First-principles data

4H-silicon carbide, Au substituting for Si, 4H polytype, charge -1, spin 1, on the hexagonal site of Si, about Cs symmetry, nucleus: Au with 4 C at 2.13 to 2.14 Å, part of the defect and with the most spin | DFT-HSE06 (remark: transition-metal guests' couplings missed their lab check; the ground state is unsure; the orbital term is left out, and may be large) | A(¹⁹⁷Au) principal value (smallest in magnitude) -56.6 MHz | ¹⁹⁷Au principal hyperfine coupling constant of intermediate magnitude -57.3 MHz | largest-magnitude principal value of the ¹⁹⁷Au hyperfine tensor -90.8 MHz | core-polarization contribution to the isotropic ¹⁹⁷Au hyperfine coupling -21.4 MHz